r2SCAN + transition-state theory with a kT/h prefactor run on oxygen vacancy (V_O) close to the interface between amorphous SiO2 and amorphous InGaZnO4, 3.3 Å into the amorphous InGaZnO4 from interface 1, total charge +1, reaction: H in the O vacancy → the vacancy + H on a nearby anion (remark: one path at one site in one model; not checked against measurements) finished: log10 of the backward rate constant in s⁻¹, including ZPE correction, at 125 °C = -1.8, log10 of the backward rate constant in s⁻¹, including ZPE correction, at 400 °C = 4.4
rev-vdW-DF2//r2SCAN+rVV10 run on hydrogen-passivated (2×1) reconstruction of the silicon (001) surface, outside the reaction site, reaction B2H6(g) → BH3* + BH3(g) (dissociative adsorption; one BH3 stays on the Si atom) at the two atoms of one dimer (bare Si and bare Sb), 2.36 nm² supercell (remark: r2SCAN+rVV10 missed its lab check on barriers; no saddle was found; other bonds change too; the surface rearranged as it relaxed) finished: E_act, measured from the start of the reaction coordinate = 1.28 eV, overall energy barrier including desorption (largest rise from any state to a later one) = 1.28 eV
r2SCAN+rVV10 run on α-cristobalite SiO2(101) with 4.9 single Si-OH groups per nm², etch step (*CH2)2(*O)SiF + HF(g) + NH3(g) → (*CH2)(*O)SiF2 + *CH3 + NH3(g) (HF breaking the Si-C back bond, with NH3 as the proton's relay; CH2 in place of two of the site's O neighbours), 1.63 nm² supercell (remark: the saddle covers only a later part of the step) finished: ω_imag at the TS, lower bound on its absolute value = 933 cm^-1
dielectric-dependent range-separated hybrid r2SCAN run on C_Sn defect in a free-standing 1T-SnS2 monolayer (remark: a further charge may be stable; a charge is only barely stable) finished: ground-state charge for electron chemical potential at midgap = 0.00 e, upper end of the range of stable charges = 2 e, minimum stable defect charge q_min = -2 e
ωB97M-V//r2SCAN+rVV10 run on TaF5 adsorbed on bare Si(100), with buckled dimers (p(2×2)), coverage 0.85 per nm², intact (remark: the same calculation in r2SCAN+rVV10 missed its lab check; partly dissociated, with a bond stretched by over 18%; counts from the monomer, though the vapour can be largely dimers) finished: Ead (negative values indicate attraction to the surface) = -1.92 eV
ωB97M-V without VV10//ωB97X-D3(BJ) run on gaseous PHMe, name: hydrido(methyl)phosphorus (remark: not checked against measurements) finished: average static electronic dipole polarizability = 6.28 Å³
r2SCAN+rVV10 run on AlN (wurtzite), Li content 12.5% and Si content 25% of cation sites, fully relaxed Al30Si12Li6N48 supercell, one special quasi-random structure finished: mean Z*⊥(Al), perpendicular to c = 2.56 e, mean c-axis Born effective charge of Al = 2.72 e, mean Z*⊥(Li), perpendicular to c = 0.87 e, mean c-axis Born effective charge of Li = 0.97 e, mean Z*⊥(Si), perpendicular to c = 3.13 e, mean c-axis Born effective charge of Si = 3.20 e
r2SCAN run on O_i in a melt-quenched a-InGaZnO4 model, dT/dt = -3 K/ps during the quench, charge 0, as a peroxide ion, with O bonded to Ga at 2.06 Å, In at 2.37 Å, In at 2.44 Å, and O bonded to Ga at 1.86 Å, In at 2.44 Å (remark: a learned potential made the glass) finished: length of the O-O bond = 1.492 angstrom, highest harmonic vibrational frequency of the defect atoms (host fixed) = 882 cm^-1, average net Bader charge on that O = -0.73 e
PBE0-D3(BJ)//ωB97X-D3(BJ) run on gas-phase dissociation cyclopentanone → C5H7O (SMILES O=C1[CH]CCC1) + H (remark: not checked against measurements) finished: bond strength (BDE, 0 K) = 3.69 eV
rev-vdW-DF2 run on the reaction CH2CH* → C2H2* + H* on Hf/N-terminated HfN(100) (remark: not checked against measurements; the program warned about an electronic state) finished: ΔE_rxn (species adsorbed separately) = 0.36 eV
PBEsol run on polar orthorhombic (Pca21) ZrO2 with La on 12.5% of the cation sites and F on 6.25% of the anion sites, stress-free, one quasi-random Zr28La4O60F4 cell (remark: not checked against measurements) finished: one third of the trace of the optical dielectric tensor = 5.26
scalar-relativistic PBE0 run on isolated neutral Ga–Ta atom pair, pair energy minus the sum of the isolated-atom energies, lowest state found (remark: not checked against measurements) finished: pair interaction energy at an interatomic distance of 0.35 Å = 7910.8 eV, pair interaction energy at an interatomic distance of 0.4 Å = 5335.6 eV, pair interaction energy at an interatomic distance of 0.45 Å = 3732.8 eV, pair interaction energy at an interatomic distance of 0.5 Å = 2681.1 eV, pair interaction energy at an interatomic distance of 0.6 Å = 1429.4 eV, pair interaction energy at an interatomic distance of 0.7 Å = 778.6 eV
LDA run on vacancy-compensated Ga-doped Hf0.5Zr0.5O2 (monoclinic, P21/c) with 12.5% Ga on cation sites and 3.12% vacancies on O sites, fully relaxed Hf14Zr14Ga4O62 supercell, one special quasi-random structure (remark: not checked against measurements) finished: one third of the trace of the optical dielectric tensor = 4.99
optB88-vdW//r2SCAN+rVV10 run on bare W(110), reaction [C4H10N]* + MoCl5 → Cl* + [C4H10N]MoCl4 at a full inhibitor layer of butylamine (bound by BuNH2 → C4H10N* + ½ H2; 6.1 per nm²), 1.48 nm² cell (remark: not checked against measurements; other bonds change too) finished: reaction energy from the separated reactants to the adsorbed products = -0.07 eV, reaction energy between isolated reactants and isolated products = 0.50 eV
harmonic transition-state theory on r2SCAN+rVV10//rev-vdW-DF2 run on dissociation of adsorbed CH2NH into adsorbed CH2 and NH on the Si-terminated C54 TiSi2(111) surface (remark: the same calculation in rev-vdW-DF2 missed its lab check on barriers) finished: log10 of the forward rate coefficient in s⁻¹ at 200 °C = 0.2, log10 of the forward rate coefficient in s⁻¹ at 300 °C = 2.6, log10 of the forward rate coefficient in s⁻¹ at 400 °C = 4.2, base-10 logarithm of the per-site reverse rate constant in s⁻¹ at 300 °C and unit coverages = 0.0, log10 of the reactive sticking probability at 300 °C = 0.0
CCSD(T)//ωB97X-D3(BJ) run on gaseous CHF2CHF, name: 1,2,2-trifluoroethyl radical finished: adiabatic IP = 9.26 eV
ωB97M-V//ωB97X-D3(BJ) run on the gas-phase ion-pair formation e⁻ + OsOF4 → OsOF3⁺ + F⁻ + e⁻ (remark: not checked against measurements) finished: thermodynamic threshold (T = 0 K) = 10.98 eV
r2SCAN+rVV10 run on a free-standing (100) film of 8 cation layers cut from tetragonal (P42/nmc) ZrO2, indexed on a 3.6 × 3.6 × 5.2 Å cell, with 3 HCl taken up on each face per 37 Å² cell (remark: the same calculation in HSE06 missed its lab check; some molecules are loosely bound and turn easily; sensitive to the arrangement of H; the k-mesh can miss a band edge) finished: ionisation energy I from bulk Ev (mean of top and bottom faces) = 8.56 eV
r2SCAN+rVV10 run on hydroxylated (-111) surface of monoclinic HfO2 with 2.3 terminal and 2.3 bridging OH groups per nm², surface Hf atom (bonded to 6 O, and to N of the adsorbate; 1.8 Å below the adsorbate-free surface's top heavy atom; one of 2 alike) beside reacted Sn(NMe2)4 (turned into C8H25N4Sn (with H from the slab, on Hf and O)), at a coverage of 0.76/nm² (remark: other products may be lower) finished: min. Hf-O bond distance = 2.07 angstrom, d_max(Hf–O) = 2.26 angstrom, r(Hf_surf–N_ads) = 2.56 angstrom
transition-state theory on HSE06-D3(BJ)//r2SCAN+rVV10 run on amorphous Ta2O5 with 4.7 OH per nm², HfCl4 adsorbed on a full inhibitor layer of (dimethylamino)trimethylsilane (bound by SiMe3(NMe2) + H* → SiC3H9* + C2H7N; 3.9 per nm²), less one molecule per cell,, 1.27 nm² cell, gas at 10 Pa (remark: not checked against measurements; one patch of a glass that a learned potential made; the slab has a lower form; with estimated vibrations) finished: log10 of the equilibrium site occupancy (fraction of sites) by the intact molecule at 250 °C, neglecting reactions = -3.9
transition-state theory on r2SCAN+rVV10 run on amorphous Si3N4 with 4.3 NH2 and 4.3 NH per nm², reaction N-H* + MoF6 → N-MoF5* + HF at a full inhibitor layer of acetic acid (bound by AcOH + NH2* → C2H3O2* + NH3; 4.3 per nm²), less one molecule per cell,, 1.16 nm² cell, gas at 10 Pa (remark: not checked against measurements; its edge-sharing tetrahedra may be unusually reactive; one patch of a glass that a learned potential made; the slab has a lower form; with estimated vibrations) finished: kB T² d ln k/dT for the reaction from the adsorbed state at 400 °C = 1.23 eV, log10 of the forward prefactor in s⁻¹ at 400 °C, with the adsorbed state as the initial state = 13.2, log10 of the first-order rate constant for reaction of the adsorbed species, in s⁻¹, at 400 °C = 4.0, log10 of the reverse rate constant in s⁻¹ at 400 °C = 2.9, Arrhenius desorption energy E_des of the gaseous product, T = 400 °C = 0.48 eV, log₁₀ of the Arrhenius prefactor for desorption of the gaseous reaction product, in s⁻¹, at 400 °C = 15.5
PBEsol (partly with r2SCAN force constants) + T-matrix and Boltzmann transport run on GaN, Al interstitial, defects of charge +3, no scattering by free electrons or holes, mean over crystal directions (remark: the same calculation in r2SCAN missed its lab check on dopants that give free carriers; the defect's scattering is probably a little low) finished: kL (300 K, defect conc. 1e17 cm⁻³) = 223 W/(m·K), phononic thermal conductivity at 300 K with 1 × 10¹⁸ defects per cubic centimeter = 214 W/(m·K), lattice thermal conductivity (LTC) with 1 × 10^19 defects/cm^3 at T = 300 K = 162 W/(m·K), 300 K lattice thermal conductivity at a defect density of 1E20 cm-3 = 72.8 W/(m·K)
r2SCAN run on polar o-ZrO2 with 6.25% of the cations replaced by Co and 3.12% of the O sites left vacant as compensation, fully relaxed (zero stress), one Zr30Co2O62 SQS realization, single ferroelectric domain, Voigt axes 1 ∥ long lattice vector and 3 ∥ P counted from fluorite (remark: not checked against measurements) finished: d33 = -0.9 pm/V, d31 = -3.8 pm/V, d32 = -3.6 pm/V, d15 = -3.9 pm/V, d24 = 8.4 pm/V, effective thin-film piezoelectric constant d33,f, clamped in plane, along c = -3.12 pm/V
unimolecular rate theory on PBE0-D3(BJ) run on gaseous CH2CHC(O)CHCHCCH, p = 10 Pa, p(N2) = 100 Pa (remark: the same calculation in ωB97M-V missed its lab check on main-group rates; faster routes may be missing) finished: decadic logarithm of the maximum total rate coefficient for single-step unimolecular decomposition in s⁻¹ at 100 °C = -28.7, decadic logarithm of the maximum total rate coefficient for single-step unimolecular decomposition in s⁻¹ at 200 °C = -18.4, decadic logarithm of the maximum total rate coefficient for single-step unimolecular decomposition in s⁻¹ at 300 °C = -11.6, decadic logarithm of the maximum total rate coefficient for single-step unimolecular decomposition in s⁻¹ at 400 °C = -6.9, temperature at which the maximum estimate of the total one-step unimolecular dissociation rate reaches 0.01 s⁻¹ = 550 °C